First-principles data

Compound	Space group	System	Theory	Remark	Result
Ba2CaMgPt4Ga4	C2/m	-	PBEsol	-	mean interatomic distance between calcium and its 12 nearest neighbouring atoms 2.957 Å; mean interatomic distance between magnesium and its 12 nearest neighbouring atoms 2.897 Å
B-tantalum pentoxide	-	Bi at the Ta position, sublattice concentration 1/8	r2SCAN	-	ΔE_sub 8.3 eV
ScAlGe (100) surface	Cmcm	9.8 Å thick film	PBEsol	-	specific surface energy 1.4 J m⁻²
MgAu2Bi	P4/mmm	(110) surface, 12.1 Å film	BEEF-vdW	doubtful: it includes the strain energy of another functional's geometry	specific surface energy 0.6 J m⁻²
Cs2SeF4Cl2 (101) surface	I4/m	17.4 Å thick film	MGGAC	-	VBM depth below vacuum 6.4 eV
ZrTeS4	Pmn21	Br at the S position (site 1 of 4), sublattice concentration 1/16	HSE06+D3(BJ)	doubtful	total magnetic moment per cell 0.500 Bohr magnetons; largest local magnetic moment (spin contribution) 0.165 Bohr magnetons
V5W11	P4/mmm	neutral V vacancy (site 1 of 3), 32-atom cell, V-rich	HSE06	doubtful: it includes the strain energy of another functional's geometry	energy of formation 4.9 eV
Ga3B4P7	I-4m2	Al at the B position (site 1 of 2), 25% Al-doped	HSE06	-	calculated largest Eg near the Fermi energy 1.022 eV; calculated highest occupied to lowest unoccupied eigenvalue gap 1.022 eV